Calculated properties

[r2SCAN] α-quartz silicon(IV) oxide, Li–Zr defect pair (Liᵢ–Zr(Si)), in the q = +1 charge state (remark: such values missed their lab check): initial-state O 1s binding-energy shift from the perfect crystal (mean over 2 atoms 1.4 Å from the defect's centre) = 0.99 eV, initial-state Si 2p binding-energy shift from the perfect crystal (mean over 2 atoms 2.8 Å from the defect's centre) = 0.69 eV, initial-state O 1s binding-energy shift from the perfect crystal (one atom 2.9 Å from the defect's centre) = 0.57 eV, initial-state O 1s binding-energy shift from the perfect crystal (one atom 3.0 Å from the defect's centre) = 0.54 eV, initial-state O 1s binding-energy shift from the perfect crystal (mean over 2 atoms 3.2 Å from the defect's centre) = 1.40 eV, initial-state O 1s binding-energy shift from the perfect crystal (mean over 2 atoms 3.6 Å from the defect's centre) = 0.78 eV
[r2SCAN] monoclinic ordered Hf₀.₅Zr₀.₅O₂ (space group No. 7), O–O defect pair (Oᵢ–Oᵢ), 0 charge state, polar o-phase, Hf and Zr ordered on alternate (001) planes, O site with O–Zr = 2.04–2.16 Å (×2) and O–Hf = 2.13 Å (×1) (remark: such values missed their lab check): initial-state O 1s binding-energy shift from the perfect crystal (one atom 4.7 Å from the defect's centre) = 0.17 eV, initial-state O 1s binding-energy shift from the perfect crystal (one atom 5.7 Å from the defect's centre) = 0.18 eV
[r2SCAN] monoclinic hafnium(IV) oxide (space group No. 14), Rh incorporated on the Hf sublattice, in the q = -1 charge state (remark: such values missed their lab check): initial-state O 1s binding-energy shift from the perfect crystal (one atom 2.0 Å from the defect's centre, the lower in value of 2 sorts there) = 0.11 eV, initial-state O 1s binding-energy shift from the perfect crystal (one atom 2.0 Å from the defect's centre, the higher in value of 2 sorts there) = 0.34 eV, initial-state O 1s binding-energy shift from the perfect crystal (one atom 2.1 Å from the defect's centre, the lower in value of 2 sorts there) = -0.16 eV, initial-state O 1s binding-energy shift from the perfect crystal (one atom 2.1 Å from the defect's centre, the higher in value of 2 sorts there) = 0.09 eV, initial-state O 1s binding-energy shift from the perfect crystal (one atom 2.2 Å from the defect's centre, the lower in value of 2 sorts there) = -0.35 eV, initial-state O 1s binding-energy shift from the perfect crystal (one atom 2.2 Å from the defect's centre, the higher in value of 2 sorts there) = -0.21 eV